DFT results

RPA@r2SCAN gives dihafnium nitride [P4₂/mnm, tetragonal] a formation enthalpy of -1.22 eV/atom.
vdW-DF-cx predicts that CdZrHfC [Amm2, orthorhombic] has an average DOS within approximately ±0.2 eV of the Fermi level of 0.370 states/eV per atom.